DFT results

| Crystal | Symmetry | Method | Result |
|---|---|---|---|
| Li5AgCl6 | C2/m | r²SCAN | average QTAIM charge of Li 0.92 e; average QTAIM charge of Ag 0.61 e; average QTAIM charge of Cl -0.87 e |
| NaCrHfO4 | Imma | r2SCAN+U | minimum Cr–O interatomic distance 2.03 angstrom; minimum Hf–O interatomic distance 2.08 angstrom; minimum Na–O interatomic distance 2.16 angstrom |
| Ni₁₂GdB₆ | R3̄m, No. 166 | r²SCAN | number of electrons in occupied 5d states per Gd atom 2.0; mean energy of the filled gadolinium 5d states measured from the Fermi level -3.24 eV; number of electrons in occupied 4f states per Gd atom 7.1; mean energy of the filled gadolinium 4f states measured from the Fermi level -5.51 eV; number of electrons in occupied 3d states per Ni atom 8.8; mean energy of the filled nickel 3d states measured from the Fermi level -2.52 eV |
| CaAgSe₂O₆ | C2/c, No. 15 | r²SCAN | average QTAIM charge of Ag 0.98 e; average QTAIM charge of Ca 1.68 e; average QTAIM charge of Se 2.02 e; average QTAIM charge of O -1.12 e |
| SnAl₄S₇ | Pmn2₁, No. 31 | r²SCAN | formation enthalpy -1.13 eV per atom |
| Ga₃PtNi₁₂ | P4/mmm, No. 123 | r²SCAN | abs(m_spin) on Pt (SOC) 0.36 μ_B; spin contribution to the total magnetic moment with SOC 5.19 μB per formula unit |
| Ga₇MgCa₂ | P4̄m2, No. 115 | r²SCAN | worst-axis resistivity scaling figure of merit ρ_0 × λ 71.7 ×10⁻¹⁶ Ω m² |
| SnGaKS₄ | P1̄, No. 2 | r2SCAN+rVV10 | normalized first moment of the occupied Sn 5s projected density of states about the VBM -7.77 eV; number of electrons in occupied 5p states per Sn atom 1.9; number of electrons in occupied 3p states per S atom 4.7; normalized first moment of the occupied S 3p projected density of states about the VBM -1.76 eV |
| PdBa₃As₂ | Pnma, No. 62 | r2SCAN+rVV10 | E_hull 2 meV/atom; crystal binding energy relative to isolated atoms 4.07 eV per atom; density 5.91 g/cm^3 |
| Ga₄Pd₂Zr₃ | C2/m, No. 12 | r²SCAN | volume-normalised absorption cross-section of a small spherical particle in water over 400–700 nm 14 μm²/μm³; volume-normalised absorption cross-section of a small spherical particle in water over 700–1350 nm 4.8 μm²/μm³ |
| Sr3InGaSn2 | Imm2 | r²SCAN | formation enthalpy -0.70 eV per atom |
| ZnBe3O4 | I-42m | r²SCAN | electron eff. mass (ab plane) 0.45 m0; electron m* (∥ c) 0.47 m0 |